The (01-15) surface of Zr2NiAl3 (R-3m) (no spin) was studied in DFT-PBEsol, where its surface energy equals 2.0 J m⁻². The (1 1 0) face of monoclinic Ag2Ga2Se3S (C2) was studied in DFT-r2SCAN, where its surface energy equals 0.4 J m⁻². The (1 1 2) face of tetragonal BiAsO4 (I41/a) was studied in DFT-r2SCAN, where its surface energy equals 0.7 J m⁻². Within DFT-r2SCAN, the (150) surface of Th2NiC (Cmcm) (no spin) is found to have a surface energy of 1.4 J m⁻². Within DFT-r2SCAN, the (0001) face of proustite (Ag3AsS3) is found to have a surface energy of 0.3 J m⁻². Within DFT-r2SCAN, the (1 0 0) face of tetragonal TiMoN2 (P4/mmm) (remark: perhaps lowered by a distortion) is found to have a surface energy of 1.7 J m⁻². The (20-21) surface of kagome FeSn (P6/mmm) was studied in DFT-r2SCAN, where its surface energy equals 1.1 J m⁻². Within DFT-r2SCAN, the (10-14) surface of MnFe4Ga (P-3m1) is found to have a surface energy of 2.3 J m⁻². The (1 1 0) face of tetragonal MnSn4 (I4/mmm) was studied in r2SCAN+rVV10, where its surface energy equals 0.8 J m⁻². The (1 0 -1) face of triclinic SrH4P2O6 (P-1) was studied in r2SCAN+rVV10, where its surface energy equals 0.4 J m⁻². Within DFT-r2SCAN, the (0001) surface of Hf5Si3 (P63/mcm) (another cut) is found to have a surface energy of 2.0 J m⁻². The (10-10) face of hexagonal Nb2Mn3Ni (P63/mmc) was studied in DFT-r2SCAN, where its surface energy equals 2.2 J m⁻². Within DFT-r2SCAN, the (1 1 1) face of cubic TaCu3 (Fm-3m) is found to have a surface energy of 2.3 J m⁻². The (0 0 1) face of orthorhombic Ti4BN2 (Cmcm) was studied in DFT-r2SCAN, where its surface energy equals 2.7 J m⁻². Within DFT-r2SCAN, the (1 0 1) face of monoclinic HfTa3N6 (P21/m) is found to have a surface energy of 2.0 J m⁻². Within DFT-r2SCAN, the (112) surface of Ti5Co (Cmcm) (no spin) is found to have a surface energy of 2.0 J m⁻². The (1 0 0) face of C15 ScNi2 (spin polarization neglected) was studied in DFT-r2SCAN, where its surface energy equals 2.0 J m⁻². The (20-25) face of rhombohedral Lu2FeAl3 (R-3m) was studied in DFT-r2SCAN, where its surface energy equals 1.6 J m⁻². Within r2SCAN+U, the (1 0 3) face of tetragonal CsBa2Cr2F11 (I4/mmm) is found to have a surface energy of 0.4 J m⁻². Within DFT-r2SCAN, the (1 0 7) face of tetragonal Ba3Gd2O7 (I4/mmm) is found to have a surface energy of 0.6 J m⁻². The (2 2 1) face of orthorhombic Mn2Pt5Ga (Cmmm) was studied in DFT-r2SCAN, where its surface energy equals 1.7 J m⁻². Within DFT-r2SCAN, the (3 1 6) face of tetragonal LiAu7Al2 (I4/mmm) is found to have a surface energy of 1.0 J m⁻². Within DFT-r2SCAN, the (2 0 -1) face of monoclinic CuBeGaSe3 (Cm) is found to have a surface energy of 0.6 J m⁻². The (0 0 1) face of monoclinic C6H14N4 (P21/c) was studied in r2SCAN+rVV10, where its surface energy equals 0.2 J m⁻². The (1 0 0) face of cubic Cs2TlAgF6 (Fm-3m) was studied in r2SCAN+rVV10, where its surface energy equals 0.5 J m⁻². The (1 1 0) face of cohenite (Fe3C) was studied in DFT-r2SCAN, where its surface energy equals 2.3 J m⁻². Within DFT-r2SCAN, the (1 1 0) face of triclinic Ge5Si11 (P1) (remark: may be polar) is found to have a surface energy of 1.5 J m⁻². Within DFT-r2SCAN, the (01-11) face of trigonal Ba3MgTaNbO9 (P3m1) is found to have a surface energy of 1.2 J m⁻². Within DFT-r2SCAN, the (1 3 1) face of orthorhombic Ca2Pd4Ge3 (Cmce) is found to have a surface energy of 1.0 J m⁻². The (10-13) surface of Y2ZrN3 (P-3m1) was studied in DFT-r2SCAN, where its surface energy equals 1.6 J m⁻². The (1 1 0) face of half-Heusler ScRhTe was studied in DFT-r2SCAN, where its surface energy equals 1.1 J m⁻². The (20-21) face of trigonal SrMg2N2 (P-3m1) was studied in DFT-r2SCAN, where its surface energy equals 1.1 J m⁻².